First-principles data

Compound	Space group	Functional	Remark	E_form [eV atom⁻¹]
HgSnSe	Cmme, no. 67	LDA	-	-0.24
K2RhO2F	P-3m1, no. 164	LDA	doubtful: it includes the strain energy of another functional's geometry	-1.88
MgCd3Te4	P3m1	r2SCAN+D3(BJ)-ATM	-	-0.66
Cs2HSeI	P2_1/m, no. 11	LDA	doubtful: it includes the strain energy of another functional's geometry	-1.16
Mg3Zn3GeSe8	C2/m	AM05	doubtful: it includes the strain energy of another functional's geometry	-0.66
HfTi2SiO8	Imm2	HSE06	-	-3.16
CaMg2Au3	P4/mmm, no. 123	rMS-RPBEl	-	-0.67
HfTa2Ru3	P4/mmm, no. 123	MS1	-	-0.49